DFT results

sodium lithium vanadium oxide (NaLi2VO4) [Pmn21] by r2SCAN -> mean atomic volume 11.6 Å3/atom
lanthanum osmium boride (LaOs4B4) [P42/n] by r2SCAN -> mean atomic volume 12.9 Å3/atom